We ran DFT-PBEsol on the (110) surface of MgHN (Ama2) (7.0 Å film) and found that its surface energy γ is 1.05 J m-2.
We ran vdW-DF-cx on the (10-10) facet of Mg2Ag3In (P-3m1, no. 164) (t_film = 4.1 Å) (remark: doubtful: it includes the strain energy of another functional's geometry) and found that its surface energy γ is 1.20 J m-2.
We ran hybrid DFT (HSE06) on the (11-20) facet of CsScS2 (P63/mmc, no. 194) (t_film = 5.7 Å) and found that its surface energy γ is 0.47 J m-2.
When the (11-20) facet of CdHg3ZnTe5 (R3m, no. 160) (t_film = 6.8 Å) is calculated with DFT (r2SCAN), the surface energy γ is 0.20 J m-2.
When the (10-11) facet of W7Co6 (R-3m, no. 166) (t_film = 8.1 Å) is calculated with r2SCAN+rVV10 (remark: doubtful: it includes the strain energy of another functional's geometry), the surface energy γ is 3.96 J m-2.
When the (010) surface of Ag2CuAl2 (Imm2) (7.5 Å film) is calculated with PET-OMat-S (machine-learned potential), the surface energy γ is 1.08 J m-2.
When the (1 1 0) facet of RhAuGa3 (C2/m, no. 12) (t_film = 13.1 Å) is calculated with optB88-vdW (remark: doubtful: it includes the strain energy of another functional's geometry), the surface energy γ is 0.76 J m-2.
When the (0 1 0) facet of Ba3Ag4Sn2 (C2/m, no. 12) (t_film = 9.6 Å) is calculated with DFT-PBEsol, the surface energy γ is 0.67 J m-2.
We ran DFT (r2SCAN) on the (1 1 0) facet of polar orthorhombic zirconium(IV) oxide (t_film = 7.3 Å) and found that its surface energy γ is 1.57 J m-2. In the lab, ZrO2 (monoclinic, P21/c) shows a mean surface energy of 2.9 J/m² (surface enthalpy, hydrated surface, averaged over facets, calorimetry on nanoparticles).
We ran DFT (r2SCAN) on the (1 0 1) facet of Pt3Ag2 (I4/mmm, no. 139) (t_film = 8.3 Å) and found that its surface energy γ is 1.51 J m-2.
We ran PET-OMat-S (machine-learned potential) on the (100) surface of MnCo4Ni4 (I4/mmm) (3.7 Å film) and found that its surface energy γ is 2.43 J m-2.
We ran hybrid DFT (HSE06) on the (11-20) facet of Co3PdNi2 (P-6m2, no. 187) (t_film = 6.3 Å) (remark: doubtful: it includes the strain energy of another functional's geometry) and found that its surface energy γ is 1.05 J m-2.
When the (11-20) facet of Zr2Mo2C3 (R3m, no. 160) (t_film = 6.3 Å) is calculated with DFT (r2SCAN), the surface energy γ is 2.55 J m-2.
We ran hybrid DFT (HSE06) on the (10-10) facet of ScAuIn (P-62m, no. 189) (t_film = 11.0 Å) (remark: doubtful: it includes the strain energy of another functional's geometry) and found that its surface energy γ is 1.45 J m-2.
We ran MACE-MPA-0 (machine-learned potential) on the (1 0 0) facet of Ti4Al (Imma, no. 74) (t_film = 6.6 Å) and found that its surface energy γ is 1.73 J m-2.
We ran DFT-PBEsol on the (11-20) facet of PtNiAl3 (P3m1, no. 156) (t_film = 8.2 Å) and found that its surface energy γ is 1.71 J m-2.
We ran optB88-vdW on the (0 1 0) facet of Ag2SiTe3 (P21/c, no. 14) (t_film = 3.6 Å) (remark: doubtful: it includes the strain energy of another functional's geometry) and found that its surface energy γ is 0.35 J m-2.
When the (11-20) facet of Co6PdNi (P3m1, no. 156) (t_film = 3.8 Å) is calculated with DFT (r2SCAN), the surface energy γ is 2.30 J m-2.
When the (0 0 1) facet of low-temperature triclinic iridium ditelluride (t_film = 8.5 Å) is calculated with PET-OMat-S (machine-learned potential), the surface energy γ is 0.54 J m-2.
We ran DFT (r2SCAN) on the (10-10) surface of YSc2Al6 (P6/mmm) (13.4 Å film) and found that its surface energy γ is 1.36 J m-2.
We ran DFT-PBEsol on the (100) surface of CaTl2I4 (C2/m) (6.5 Å film) and found that its surface energy γ is 0.06 J m-2.
We ran DFT-PBEsol on the (10-10) facet of Ti2Co3Ga (P-3m1, no. 164) (t_film = 3.5 Å) and found that its surface energy γ is 2.53 J m-2.
When the (0 1 0) facet of Cu5Sb (C2/m, no. 12) (t_film = 7.5 Å) is calculated with SevenNet-0 (machine-learned potential), the surface energy γ is 1.05 J m-2.
When the (11-20) surface of BaNi3 (R-3m) (10.2 Å film) is calculated with DFT (LDA) (remark: doubtful: it includes the strain energy of another functional's geometry), the surface energy γ is 1.43 J m-2.
We ran optPBE-vdW on the (1 0 0) facet of SrMn2C2 (I4/mmm, no. 139) (t_film = 3.5 Å) (remark: doubtful: it includes the strain energy of another functional's geometry) and found that its surface energy γ is 1.66 J m-2.
We ran DFT-PBEsol on the (10-10) facet of TaAgS2 (P63/mmc, no. 194) (t_film = 8.5 Å) and found that its surface energy γ is 1.11 J m-2.
We ran DFT-PBEsol on the (11-20) surface of KTaO3 (R-3) (5.4 Å film) and found that its surface energy γ is 0.50 J m-2.
When the (1 0 0) facet of Pd2Au3In2 (C2/m, no. 12) (t_film = 8.6 Å) is calculated with MACE-MPA-0 (machine-learned potential), the surface energy γ is 1.00 J m-2.
When the (10-11) surface of CoAs2O6 (P-31m) (12.1 Å film) is calculated with hybrid DFT (HSE06) (remark: not the ground state), the surface energy γ is 0.94 J m-2.
When the (0 0 1) facet of Pt2Ag3 (I4/mmm, no. 139) (t_film = 10.3 Å) is calculated with HISS (remark: doubtful: it includes the strain energy of another functional's geometry), the surface energy γ is 0.91 J m-2.
When the (110) surface of Pd4Cu (I4/mmm) (7.7 Å film) is calculated with hybrid DFT (HSE06) (remark: doubtful: it includes the strain energy of another functional's geometry), the surface energy γ is 1.48 J m-2.
When the (010) surface of Sc3As2 (Pnma) (3.9 Å film) is calculated with hybrid DFT (HSE06) (remark: doubtful: it includes the strain energy of another functional's geometry), the surface energy γ is 1.46 J m-2.